Calculated properties

- GaS (C2/m), sheet, 3 layers: HSE06+D3(BJ) ionization potential 6.25 eV [expt.: GaS (P63/mmc): ionisation energy = 6.5 eV]